We ran CCSD(T)//ωB97X-D3(BJ) on the gas-phase dissociative ionization e⁻ + GeCl3(OEt) → GeCl2(OEt)⁺ + Cl + 2 e⁻ (remark: not checked against measurements) and found that its thermochemical threshold at 0 K is 11.79 eV.
We ran B2GP-PLYP-D3(BJ)//ωB97X-D3(BJ) on the gas-phase dissociative ionization e⁻ + WO2(NEt2)2 → WO2(NEt2)⁺ (rearranged) + NEt2 + 2 e⁻ (remark: not checked against measurements) and found that its thermochemical threshold at 0 K is 11.72 eV.